Simulation summary

tungsten(VI) sulfide (WS3) in Pbcn was studied in HSE06+D3(BJ), where its calculated band-gap energy equals 1.33 eV. RuFeP4 in P2/m (-1% biaxial strain in the (001) plane) was studied in DFT-HSE06, where its calculated band-gap energy equals 1.08 eV.